Computed values

tetragonal LiIn2SbS2 [I-4m2, tetragonal], gap: HSE06, wavelength: 589, thickness: 500 by r2SCAN -> calculated Kane energy of the transition across the least direct gap 2.32 eV
tetragonal Sr2ZrTiO6 [P4/mmm, tetragonal] by r2SCAN -> calculated Kane energy of the transition across the least direct gap 0.16 eV
tetragonal Sb4O5 [I-4m2, tetragonal] by r2SCAN -> calculated Kane energy of the transition across the least direct gap 0.40 eV
rhombohedral La2(N2)(CN2) [R-3m, rhombohedral] by r2SCAN+rVV10 -> calculated Kane energy of the transition across the least direct gap 0.06 eV
tetragonal BaHfN2 [P4/nmm, tetragonal] by r2SCAN -> calculated Kane energy of the transition across the least direct gap 2.23 eV
trigonal ordered GaSe0.25S0.75 [P3m1, trigonal] by r2SCAN+rVV10 -> calculated Kane energy of the transition across the least direct gap 2.04 eV
monoclinic BaSn4Ta4O15 [Cm, monoclinic], gap: G0W0, wavelength: 285, thickness: 500 by r2SCAN -> calculated Kane energy of the transition across the least direct gap 0.01 eV
6H-Ba3SrTa2O9, gap: G0W0, wavelength: 233, thickness: 500 by r2SCAN+rVV10 -> calculated Kane energy of the transition across the least direct gap 0.00 eV